Calculated properties

When an unsupported 6-cation-layer (001) slab cleaved from ferroelectric o-ZrO$_2$ (Pca21) (polar c axis, 1 × 2 in-plane cell, 2 OH⁻/H⁺ pairs (OH⁻ added to the positive face, H⁺ to the negative face), Ce_Zr doping at 1 per 53 Å² cell, dopants in the middle layers) is calculated with r2SCAN+rVV10 (remark: not checked against measurements), the solution energy (taking up fluorite CeO2 and giving off monoclinic ZrO2) is 0.410 eV per Ce.